{"compound": "TiIrRhIn", "space_group": "I-4m2", "method": "DFT (LDA)", "electronic density of states near the Fermi level (within about 0.2 eV) [states/eV per atom]": 0.302, "mean carrier speed at the Fermi energy [10⁵ m/s]": 6.327}
{"compound": "Ti3ReAu2", "space_group": "P4/mmm", "method": "HISS", "electronic density of states near the Fermi level (within about 0.2 eV) [states/eV per atom]": 0.348, "spin polarization around the Fermi energy [%]": -6.54, "highest spin magnetic moment among all atomic sites [Bohr magnetons]": 1.044}
{"compound": "NbCu intermetallic", "space_group": "Pmmn", "method": "SCAN+rVV10", "electronic density of states near the Fermi level (within about 0.2 eV) [states/eV per atom]": 0.528, "mean carrier speed at the Fermi energy [10⁵ m/s]": 4.075}
{"compound": "W3Si4 (tungsten silicide)", "space_group": "I4/mmm", "system": "[110]–[001] shear strain: +1.12%", "method": "DFT (r2SCAN)", "electronic density of states near the Fermi level (within about 0.2 eV) [states/eV per atom]": 0.169, "strain-induced change in total energy [meV atom⁻¹]": 1.226, "shearing stress (τ) [GPa]": 2.557}
{"compound": "BaCuSiGe2", "space_group": "I4mm", "method": "DFT (r2SCAN)", "electronic density of states near the Fermi level (within about 0.2 eV) [states/eV per atom]": 0.183, "direction-averaged ω_p [eV]": 5.065, "ħω_p,ab [eV]": 5.993, "(ρλ)_avg over directions [10⁻¹⁶ Ω m²]": 21.08, "product of resistivity and electron mean free path in the ab plane [10⁻¹⁶ Ω m²]": 15.65}
{"compound": "SnCdSeTe", "space_group": "P4mm", "method": "rVV10", "electronic density of states near the Fermi level (within about 0.2 eV) [states/eV per atom]": 0.228, "mean carrier speed at the Fermi energy [10⁵ m/s]": 5.639}
{"compound": "copper germanium sulfide", "space_group": "Imm2", "system": "uniaxially strained by -0.75% along [010]", "method": "DFT (r2SCAN)", "electronic density of states near the Fermi level (within about 0.2 eV) [states/eV per atom]": 0.065, "strain-induced change in total energy [meV atom⁻¹]": 0.370, "axial stress under uniaxial loading (tensile positive) [GPa]": -0.852}
{"compound": "rutile iridium oxide", "system": "+2% strain along [110], no Poisson relaxation", "method": "DFT-PBEsol", "electronic density of states near the Fermi level (within about 0.2 eV) [states/eV per atom]": 0.491, "direction-averaged ω_p [eV]": 3.806, "(ρλ)_avg over directions [10⁻¹⁶ Ω m²]": 12.33, "strain-induced change in total energy [meV atom⁻¹]": 6.692, "axial stress under uniaxial loading (tensile positive) [GPa]": 9.863}
{"compound": "A15 V3Ga", "space_group": "Pm-3n", "method": "hybrid DFT (HSE06)", "electronic density of states near the Fermi level (within about 0.2 eV) [states/eV per atom]": 1.209}
{"compound": "MgRuRhSi", "space_group": "F-43m", "method": "DFT (r2SCAN)", "electronic density of states near the Fermi level (within about 0.2 eV) [states/eV per atom]": 0.268, "mean carrier speed at the Fermi energy [10⁵ m/s]": 8.475, "direction-averaged ω_p [eV]": 6.290, "(ρλ)_avg over directions [10⁻¹⁶ Ω m²]": 10.88}
{"compound": "body-centered tetragonal tin", "space_group": "I4/mmm", "method": "vdW-DF3-opt1", "electronic density of states near the Fermi level (within about 0.2 eV) [states/eV per atom]": 0.548, "mean carrier speed at the Fermi energy [10⁵ m/s]": 14.68}
{"compound": "Hf3W2 intermetallic", "space_group": "R-3m", "method": "vdW-DF3-opt2", "electronic density of states near the Fermi level (within about 0.2 eV) [states/eV per atom]": 0.899}
{"compound": "MgScCu4 intermetallic", "space_group": "F-43m", "system": "uniaxially strained by +1% along [111]", "method": "hybrid DFT (HSE06)", "electronic density of states near the Fermi level (within about 0.2 eV) [states/eV per atom]": 0.422, "strain-induced change in total energy [meV atom⁻¹]": 0.680, "axial stress under uniaxial loading (tensile positive) [GPa]": 1.491}
{"compound": "IrPt3 intermetallic", "space_group": "P4/mmm", "method": "DFT (r2SCAN)", "electronic density of states near the Fermi level (within about 0.2 eV) [states/eV per atom]": 1.528, "direction-averaged ω_p [eV]": 7.222, "ħω_p,ab [eV]": 7.605, "c-axis Drude plasma frequency [eV]": 6.387, "(ρλ)_avg over directions [10⁻¹⁶ Ω m²]": 4.769, "product of resistivity and electron mean free path in the ab plane [10⁻¹⁶ Ω m²]": 4.298}
{"compound": "ordered PdGe0.2Si0.8", "space_group": "P4/mmm", "system": "constrained to the Ru5GeSi4 lattice", "method": "DFT-PBEsol", "remark": "doubtful", "electronic density of states near the Fermi level (within about 0.2 eV) [states/eV per atom]": 0.303}
{"compound": "Y3LuCo4 intermetallic", "space_group": "Cm", "system": "at 7.5 GPa", "method": "DFT-PBEsol", "electronic density of states near the Fermi level (within about 0.2 eV) [states/eV per atom]": 0.788}